Simulation summary

| Compound | Space group | Case | Method | Remark | Result |
|---|---|---|---|---|---|
| lead zirconate (PbZrO3) | Amm2 | -2% biaxial strain in the (001) plane | PET-OMat-S (machine-learned potential) | - | strain energy per atom 9.467 meV per atom; avg. in-plane stress (+ = tension) -5.058 GPa |
| Al2CuTi3 | P2/m | - | EAM (force field) | - | lowest zone-center optical phonon frequency (negative if imaginary) 66.36 cm^-1 |
| ordered Mg0.75Zn0.25O | Cmmm | +1.2% biaxial strain in the (001) plane | PBE | without LO-TO splitting | top zone-centre optical mode 529 cm^-1 |
| OsMgO3 | R-3 | - | LDA | - | average DOS within approximately ±0.2 eV of the Fermi level 0.760 states/eV per atom; near-EF spin polarization -0.84 %; maximum spin magnetic moment on a single atom 0.051 μB |